Simulation summary

## (111)-oriented silicon in which every top surface atom carries one H atom, etch step (*Si)3Si• + NF3(g) → (*Si)3SiF + NF2(g) (the dangling bond taking F from NF3), 1.15 nm² slab model
HSE06-D3(BJ)//r²SCAN+rVV10 with a CCSD(T) cluster correction results
remark: this method missed its lab check on barriers; semilocal DFT tends to lower or remove radicals' barriers
activation energy from the adsorbed state: 0.36 eV
E_TS (relative to separated reactants): 0.24 eV
reverse activation energy relative to the adsorbed products: 3.68 eV
max(E_later − E_earlier) over all pairs of states on the reaction pathway, desorption included: 0.36 eV

## gaseous Zr(NCO)(OMe)2, name: (isocyanato)dimethoxozirconium
ωB97M-V//ωB97X-D3(BJ) results
remark: not checked against measurements
adiabatic electron affinity: 0.65 eV

## IGZO (InGaZnO₄) (P2/m, #10), defect pair of substitutional N on the O site and a vacancy on the O sublattice, q = 0, S = 1/2, roughly C1 symmetry, O position (first shell 2 Ga + 2 Zn, d_avg = 1.99 Å) plus O position (first shell 2 Ga + 2 Zn, d_avg = 2.03 Å), row-type Ga/Zn arrangement
DD-PBE0 on HSE06 geometries results
remark: this charge is never the stable one
integrated spin density summed over all Ga sites: 0.33 electrons
integrated spin density summed over all In sites: 0.02 electrons
integrated spin density summed over all N sites: 0.06 electrons
integrated spin density summed over all O sites: 0.35 electrons
integrated spin density summed over all Zn sites: 0.24 electrons

## θ-aluminum oxide (C2/m, #12), As hopping between interstitial positions, path: the lowest for long-range travel along one line, charge -1
DFT-PBEsol results
remark: a rival form or path lies close; not checked against measurements
lowest principal value of the elastic dipole difference, saddle point minus orientation-averaged ground state (positive = expansive): -14.6 eV
second-largest eigenvalue of the migration dipole tensor P_sad − ⟨P_gs⟩, ground state averaged over its orientations, positive sign for dilation: -6.4 eV
maximum eigenvalue of the elastic dipole difference P_saddle − ⟨P_gs⟩, with ⟨ ⟩ the average over orientations (positive = expansive): 7.3 eV

## β-silicon nitride, substitutional Pd on the Si site, M_tot = 1 μ_B at q = +1, M_tot = 2 μ_B at q = 0
HISS results
remark: the spin is unsure; such barriers missed their lab check, and real ones can be far lower
classical hole capture barrier at charge 0 from the configuration coordinate diagram: 0.00 eV
Marcus barrier for hole capture in charge state 0: 0.00 eV

## shorted FeCAP made of (001)-oriented Pca21 ZrO₂ and Rh(111) electrodes, 8 cation planes thick, fcc Rh strained to fit the film, abrupt single-domain model, polarization counted from cubic fluorite, planes counted from the interface that the polarization points away from
r²SCAN+rVV10 results
remark: not checked against measurements
DOS at the Fermi level in cation layer 7: 0.0058 per eV per cation
DOS at the Fermi level in cation layer 8: 0.072 per eV per cation

## Rh growth on Rh(111) by thermal ALD with alternating pulses of Rh(Cp)(COD) and H₂, doses: 10 Pa for 2 s then 100 Pa for 10 s, with 5 s purges, cod: 1,5-cyclooctadiene
a mean-field microkinetic model on optB88-vdW//rev-vdW-DF2 (worse than guessing on published processes) results
remark: this model missed its lab check; the model has no sink for the precursor's carbon, so any that stays limits growth
lower limit of the ALD temperature window (scanned from 50 to 400 °C): 325 °C

## F(O) substitutional point defect at the 180° domain wall with (010) wall plane in FE orthorhombic Pca2_1 HfO₂, unflipped tetragonal distortion, zero polar-layer shift across the wall, q = +1, defect at x = 0.25, y = 0.25, z = 0.25 of the nonpolar parent cell, 4-fold O site, areal density 1/(53 Å²) on the wall, wall migration with oxygen remaining in the same tetrahedral hole
HSE06 on r²SCAN+rVV10 geometries results
remark: not checked against measurements
domain-wall propagation barrier in the absence of the defect, at equal wall area: 0.254 eV